With r²SCAN on HSE06 geometries, we obtain for Ga on As's site next to interstitial H in zinc-blende GaAs in F-43m (charge 0, spin 1/2, about Cs symmetry, nucleus: Ga with 3 As at 2.43 to 2.45 Å, 1 Ga at 2.57 Å and 1 H at 2.74 Å, 2.57 Å from the atom with the most spin) a local spin population from Voronoi analysis of 0.191 electrons.

With PBEsol on HSE06 geometries, we obtain for F(O)-Sn(Hf) in m-HfO2 (charge 0, spin 1/2, on the O site with 3 Hf at a mean 2.08 Å, about C1 symmetry, nucleus: F with 2 Hf at 2.08 to 2.21 Å and 1 Sn at 2.34 Å, part of the defect, 2.34 Å from the atom with the most spin) (remark: this charge is never the stable one) a local spin population from Voronoi analysis of 0.052 electrons.

Calculations on P(Si)-Sc(Si) in 4H-SiC (4H polytype, charge +1, spin 1/2, on the quasi-cubic site of Si and the quasi-cubic site of Si, about C1 symmetry, nucleus: Sc with 5 C at 2.09 to 2.93 Å, part of the defect, 2.15 Å from the atom with the most spin) with HSE06 hybrid DFT yield a local spin population from Voronoi analysis of 0.103 electrons, a local s-channel spin population (PAW-sphere projection) of 0.003 electrons, an integrated p spin density inside the atomic PAW sphere of 0.031 electrons and an integrated d spin density inside the atomic PAW sphere of 0.104 electrons.

Calculations on Hf(La)-H(i) in hexagonal La2O3 (charge -1, spin 1/2, about Cs symmetry, nucleus: La with 7 O at 2.36 to 2.84 Å, 3.86 Å from the atom with the most spin) with HSE06 hybrid DFT (remark: a lower, rearranged state exists; the cell is far too small for this state) yield a local spin population from Voronoi analysis of 0.061 electrons, an integrated p spin density inside the atomic PAW sphere of 0.002 electrons, an integrated d spin density inside the atomic PAW sphere of 0.024 electrons and a f-orbital spin population in the atom's PAW sphere of 0.008 electrons.